Calculated properties

Formula  Space group  Method  Magnetic moment [μ_B/atom]
Ni2Te2Y5  Cmcm  r2SCAN  0.0
Co24Ir7NiSc16  C2/m  r2SCAN  0.0